Computed values

PdAsS [P2_13], substitutional tellurium on the sulfur site, 1 in 8 | HSE | density of states within about 0.4 eV of the Fermi energy: 0.333 states/eV per atom
Ba2HgSb2 [Cmc2_1], neutral mercury vacancy, 30-atom cell | SG4 | theoretical highest occupied to lowest unoccupied eigenvalue gap: 0.000 eV
ZrInTe [I4/mmm], (100) surface, 8.0 Å film | r2SCAN+SOC (remark: doubtful) | density of states within about 0.2 eV of the Fermi energy: 0.656 states/eV per atom
WMoSe2Te2, neutral tungsten-on-molybdenum antisite in a sheet, 36-atom cell | HSE | geometric thickness (center to center of the outermost atoms): 3.633 Å | mean outward NN displacement Δr around the defect: 0.006 Å | maximum change in position of a host atom: 0.008 Å
RuCo2Ni3Al6 [Pmm2], neutral Ru-on-Co antisite (next to 8 Al, 3 Co and 3 Ni), 24-atom cell | HSE (remark: doubtful) | total spin magnetic moment of the cell: 1.895 μ_B | maximum site-projected spin moment: 1.289 μ_B
Mg2HgS3 [Fdd2], (010) surface, 18.2 Å film | optB88-vdW (remark: doubtful: it includes the strain energy of another functional's geometry) | E_surf: 0.57 J/m2
Sc3O(11-20) surface [P6_322], 5.6 Å film | HSE12s (remark: doubtful: it includes the strain energy of another functional's geometry) | E_surf: 1.50 J/m2
Ag7Cu2 [C2/m], (100) surface, 4.3 Å film | GGA-PBEsol | E_surf: 1.26 J/m2
Y4Zn2Ge2AsN7 [Cm], close pair | r2SCAN-L (remark: doubtful: it includes the strain energy of another functional's geometry) | energy change ΔE on forming the pair from isolated defects: 3.983 eV
ordered Cd0.2Zn0.8S(100) surface [Imm2], 7.7 Å film | r2SCAN+D3(BJ) | E_surf: 0.66 J/m2
Na2LiBa3SbBi2 [Amm2] | HSE | me*: 0.17 m_e
Al3GaPAs3 [Cm] | GGA-PBEsol | reciprocal of the direction-averaged inverse hole effective mass: 0.233 m_e
PdGa [P213] | r²SCAN | density of states within about 0.4 eV of the Fermi energy: 0.275 states/eV per atom
InS (indium monosulfide) [Pnnm], substitutional titanium on the indium site, 25% Ti | r²SCAN | average distance from the dopant site to its 4 nearest neighbors: 2.501 Å | lattice volume change on a per-atom basis: -1.524 %
Cd2Zn2S3Te [R3m], substitutional iodine on the tellurium site, 1 in 4 | DFT-LDA | theoretical highest occupied to lowest unoccupied eigenvalue gap: 0.000 eV
La2Cu4AlSn3 [C222], substitutional indium on the tin site (4-fold site), 1 in 9 | HSE | density of states within about 0.4 eV of the Fermi energy: 0.330 states/eV per atom